Simulation summary

HISS run on CuAl8 (I4/mmm, No. 139), (100) face, 8.4 Å film (remark: doubtful: it includes the strain energy of another functional's geometry) finished: surface formation energy = 1.1 J m⁻²
DFT-HSE06 run on Sc3ZnAl3Ge2 (P31m, No. 157), Ga_Ge defect, 1 in 6 finished: substitutional energy = 0.3 eV